Simulation summary

| Formula | Theory | Remark | Activation barrier from the separately adsorbed reactants [eV] |
|---|---|---|---|
| cyclo[C(CC)CCC(CH2)CHCH]* + O* → cyclo[C(CC)CCC(CH)CHCH]* + OH* on Ru(10-15) | rev-vdW-DF2 | this method missed its lab check | 2.04 |
| CH3C(O)2CHC(CH2)O* + O* → CH3C(O)2CHC(CH)O* + OH* on Mo(110) | rev-vdW-DF2 | this method missed its lab check | 1.52 |